Nb2O13Se4 in P1, triclinic was studied in r²SCAN+rVV10, where its V/N equals 14.0 Å3/atom.
CaAu2Al in Pnma was studied in r2SCAN, where its K_0 equals 79 GPa.